## Mg8Pd2Pt in Immm
r²SCAN results
unscreened Drude ħω_p: 5.42 eV
minimum unscreened plasma energy over polarizations: 3.93 eV
lowest plasmon energy ħω_pl: 12.68 eV
plasmonic figure of merit −ε′/ε″ at 633 nm: 1.8
solar absorptance α_s (opaque): 25 %
T_vis of a 10 nm film: 41 %

## Pd4In in C2/m
r²SCAN results
remark: elastically unstable
C46: -47.6 GPa

## ZrTaNb in Imma, orthorhombic
r²SCAN results
Zr-site V_zz: 1.56 ×10²¹ V/m²
(V_xx − V_yy)/V_zz at the Zr site: 0.15
magnitude of the Zr quadrupole coupling constant: 6.65 MHz
highest nuclear quadrupole resonance frequency of zirconium: 1.99 MHz
Ta-site V_zz: -13.5 ×10²¹ V/m²
(V_xx − V_yy)/V_zz at the Ta site: 0.01

## LaIrPdSn2 in P21/m
r²SCAN results
N(E_F): 0.55 per eV per atom